The recoil ejection of Cu from the surface of pristine Cu(111) after an uptake of 9.1 O atoms nm⁻² (surface-normal outward recoil, Er = 7.825 eV, Cu with 6 Cu-Cu / 2 Cu-O bonds to the surface, 0.75 Å below the topmost atom, lateral cell 0.66 nm², 0 K, one trajectory) was studied in r²SCAN molecular dynamics (remark: may be off, as the trajectory didn't conserve energy well), where its instantaneous restoring force experienced by Cu at time 10.52 fs equals 2.55 eV/Å, its instantaneous restoring force experienced by Cu at time 22.64 fs equals 2.15 eV/Å, its instantaneous restoring force experienced by Cu at time 36.05 fs equals 2.37 eV/Å, its instantaneous restoring force experienced by Cu at time 48.67 fs equals 2.16 eV/Å, its instantaneous restoring force experienced by Cu at time 66.07 fs equals 1.84 eV/Å and its instantaneous restoring force experienced by Cu at time 87.07 fs equals 0.98 eV/Å.